DFT results

With PBE0@PBE, we obtain for a sheet of SnGeTe2 (remark: doubtful) an electron affinity (EA) of 2.78 eV.

Calculations on a 2D sheet of In4TeSeS2 with r2SCAN+D3(BJ) (remark: doubtful) yield an electron affinity (EA) of 4.07 eV.

Calculations on a 2D sheet of BiCl3 (bismuth chloride) (lattice parameters set to YCl3 values) with GGA-PBEsol yield an electron affinity (EA) of 4.21 eV.

Calculations on a 2D sheet of ordered Mo0.25W0.75S2 with GGA-PBE yield an electron affinity (EA) of 3.75 eV.

With WC, we obtain for a 2D sheet of SnO (tin monoxide) (uniaxially strained by +1% along a shortest lattice vector) an electron affinity (EA) of 2.30 eV.

With WC, we obtain for a 2D sheet of HfZrS2Se2 an electron affinity (EA) of 5.46 eV.

Calculations on a 2D sheet of ScSbSe2Te with GGA-PBE (remark: doubtful) yield an electron affinity (EA) of 4.77 eV.

With HSE06@PBE, we obtain for a 2D sheet of MoO2Br2 (molybdenum dibromide dioxide) an electron affinity (EA) of 5.04 eV.

Calculations on a 2D sheet of ordered W0.5Mo0.5Te2 (uniaxial ΔL/L_0 = +0.75% along the in-plane direction orthogonal to a shortest lattice vector) with GGA-PBE yield an electron affinity (EA) of 3.63 eV.

With LAK, we obtain for a sheet of GeSb2Se2Te2 (+2.25% uniaxial strain along a shortest lattice vector) (remark: doubtful: the k-points may have missed a band edge, or a crossing of bands) an electron affinity (EA) of 5.01 eV.

Calculations on a 2D sheet of GaTe (gallium telluride) with GGA-PBE yield an electron affinity (EA) of 3.69 eV.

With r2SCAN+SOC, we obtain for a 2D sheet of Bi2Te3 (bismuth telluride) an electron affinity (EA) of 5.14 eV.

Calculations on a 2D sheet of WS2 (tungsten disulfide) (uniaxial ΔL/L_0 = +0.8% along the in-plane direction orthogonal to a shortest lattice vector) with GGA-PBE yield an electron affinity (EA) of 3.93 eV.

With DFT-LDA, we obtain for a 2D sheet of HfNBr (hafnium nitride bromide) an electron affinity (EA) of 4.26 eV.

Calculations on a 2D sheet of ZnGeCl6 (lattice parameters set to ZnGeBr6 values) with PBE0@PBE yield an electron affinity (EA) of 4.99 eV.

Calculations on a 2D sheet of GeTe (germanium telluride) with HSE06 hybrid DFT yield an electron affinity (EA) of 3.27 eV.